Computed values

DFT-r2SCAN predicts that cobalt at the [1-10] tilt Σ3 (111) symmetric coincidence-site-lattice grain boundary in BCC W (interstitial site of lowest energy, 1 impurity atom per 0.70 nm²) (remark: this method missed its lab check) has a segregation energy from a substitutional site in bulk W (negative if bound) of -1.55 eV.